Simulation summary

In2AlPAs2 in Cm, neutral Vac_{P}, 30-atom simulation cell, with respect to the elemental phases; MACE-MPA-0 (machine-learned potential); formation enthalpy: 2.5 eV